First-principles data

HSE06-D3(BJ)//r²SCAN+rVV10 run on β-ZrF4(100), reaction Zr* + 4 F* + 2 H(Me2amd)(g) → Zr vacancy + ZrF2(Me2amd)2(g) + 2 HF(g) (Me2amd = N,N'-dimethylacetamidinate) at a top Zr atom (originally bonded to 6 F), 1.54 nm² cell (remark: r2SCAN+rVV10 missed its lab check on which materials etch) finished: total reaction energy per atom removed = 3.80 eV
HSE06-D3(BJ)//r²SCAN+rVV10 run on amorphous form of AlF3, reaction Al* + 3 F* + 2 HCl(g) → Al vacancy + AlFCl2(g) + 2 HF(g) at a top Al atom (originally bonded to 5 F), surface unit cell of 1.39 nm² (remark: r2SCAN+rVV10 missed its lab check on which materials etch; one site of one small amorphous model) finished: total reaction energy per atom removed = 4.24 eV
r²SCAN+rVV10 run on fluorinated monoclinic ZrO2(-111), with 18.0 F per nm², reaction Zr* + 4 F* + 3 CH3OH(g) → Zr vacancy + ZrF(OCH3)3(g) + 3 HF(g) at a top Zr atom (originally bonded to already come out onto the surface, 6.4 Å from its site, and has 6 F), in a rebuilt form of the surface, 1.33 nm² cell (remark: this method missed its lab check on which materials etch; the surface has many rebuilt forms, and lower ones may exist; the surface is metastable, as it has a lower form) finished: total reaction energy per atom removed = 3.89 eV
rev-vdW-DF2//r²SCAN+rVV10 run on amorphous ZrF4, reaction Zr* + 4 F* + 2 CH4(g) → Zr vacancy + ZrF2(CH3)2(g) + 2 HF(g) at a top Zr atom (originally bonded to 6 F), 1.39 nm² cell (remark: r2SCAN+rVV10 missed its lab check on which materials etch; one site of one small amorphous model) finished: total reaction energy per atom removed = 7.16 eV
rev-vdW-DF2//r²SCAN+rVV10 run on periodic bulk crystal of NiCl2 in R-3m, etch reaction NiCl2(s) + CF3COOH(g) → NiCl(CF3COO)(g) + HCl(g) (remark: only r2SCAN+rVV10 has a lab check's verdict) finished: total reaction energy per atom removed = 2.48 eV
r²SCAN+rVV10 run on periodic bulk crystal of LiF in Fm-3m, etch reaction LiF(s) + Hhfac(g) → Li(hfac)(g) + HF(g) finished: total reaction energy per atom removed = 1.91 eV
r²SCAN+rVV10 run on fluorinated α-Al2O3(0001) with 15.3×10¹⁴ F/cm², reaction Al* + 3 F* + TMEDA(g) → Al vacancy + AlF3(TMEDA)(g) (TMEDA = tetramethylethylenediamine) at a top Al atom (originally bonded to 3 O and 3 F), surface unit cell of 1.37 nm² (remark: not checked against measurements) finished: total reaction energy per atom removed = 2.55 eV
r²SCAN+rVV10 run on fluorinated β-Ga2O3(010) with 11.6 F/nm², reaction Ga* + 3 F* + 2 H2(g) → Ga vacancy + GaH2F(g) + 2 HF(g) at a top Ga atom (originally bonded to 3 F and 2 O), surface unit cell of 1.37 nm² (remark: this method missed its lab check on which materials etch; the surface is metastable, as it has a lower form) finished: total reaction energy per atom removed = 6.02 eV
RPBE//r²SCAN+rVV10 run on periodic bulk crystal of CoCl2 in R-3m, etch reaction CoCl2(s) + 2 CH3OH(g) → Co(OCH3)2(g) + 2 HCl(g) (remark: only r2SCAN+rVV10 has a lab check's verdict) finished: total reaction energy per atom removed = 2.16 eV
HSE06-D3(BJ)//r²SCAN+rVV10 run on (100)-oriented δ-ZnCl2 surface, reaction Zn* + 2 Cl* + PMe3(g) → Zn vacancy + ZnCl2(PMe3)(g) at a top Zn atom (originally bonded to 4 Cl), surface unit cell of 1.82 nm² (remark: not checked against measurements) finished: total reaction energy per atom removed = 1.48 eV
ωB97M-V//r²SCAN+rVV10 run on ZnF2(110), reaction Zn* + 2 F* + CH3OH(g) → Zn vacancy + ZnF(OCH3)(g) + HF(g) at a top Zn atom (originally bonded to 5 F), 1.65 nm² cell (remark: r2SCAN+rVV10 missed its lab check on which materials etch) finished: total reaction energy per atom removed = 4.24 eV
rev-vdW-DF2//r²SCAN+rVV10 run on periodic bulk crystal of MgCl2 in R-3m, etch reaction MgCl2(s) + H2O(g) → MgCl(OH)(g) + HCl(g) (remark: only r2SCAN+rVV10 has a lab check's verdict) finished: total reaction energy per atom removed = 3.21 eV